MnRh5 (P4/mmm), neutral Mn vacancy, 48-atom cell by r2SCAN → mean outward shift of the defect site's first shell of neighbours -0.031 Å, largest shift of a host atom 0.088 Å
hcp elemental silver, substitutional tantalum dopant, 1 out of 36 by MS0 → density of states within about 0.4 eV of the Fermi level 0.360 states/eV per atom
PdCoSi<sub>4</sub> (R-3m, no. 166), neutral antisite silicon on the cobalt sublattice, supercell size: 24 atoms, reference: pure elements by SevenNet-l3i5 (machine-learned potential) → defect formation energy 3.27 eV
Ga<sub>4</sub>NP<sub>2</sub>Sb (Fmm2, no. 42) by HSEsol → calculated band gap 1.65 eV
(10-11)-oriented Ga<sub>3</sub>Ba surface (P6<sub>3</sub>/mmc, no. 194), 14.5 Å thick film by HISS+SOC → calculated band gap 0.00 eV
Ga<sub>2</sub>In<sub>6</sub>NAs<sub>7</sub> (P1, no. 1) by PET-OMat-S (machine-learned potential) → energy of formation -0.05 eV/atom
ScBi<sub>2</sub>YO<sub>6</sub> (P1, no. 1) by PBEsol → median energy of the optical transitions 6.086 eV, energy of mixing from Y3ScO6 and Bi3ScO6 in the R-3 structure 9.112 meV/atom
(11-20)-oriented Zn<sub>3</sub>Mg<sub>2</sub>SSe<sub>4</sub> surface (R3m, no. 160), 8.0 Å thick film by LDA → ionization energy 6.04 eV